Calculated properties

Crystal & Theory & Remark & Activation energy from the adsorbed reactant [eV] & E$_{TS}$ relative to the gas-phase reactant [eV] \\
\hline
bond scission in SiCl$_{3}$OH* yielding SiCl$_{2}$OH* + Cl* on hexagonal MoSi$_{2}$(10-11) terminated by Si atoms & rev-vdW-DF2 & this method missed its lab check & 0.94 & 0.38 \\